DFT results

* Rh2GeAs in Pmc21: r2SCAN average interband contribution to Im(ε) in the 800–2500 nm range 14
* TiNbSi2P2 in P4mm: r2SCAN average interband contribution to Im(ε) in the 800–2500 nm range 16
* Sc2NiPtGa4 in Amm2: r2SCAN average interband contribution to Im(ε) in the 800–2500 nm range 26
* Sc2InSi in Amm2: r2SCAN average interband contribution to Im(ε) in the 800–2500 nm range 22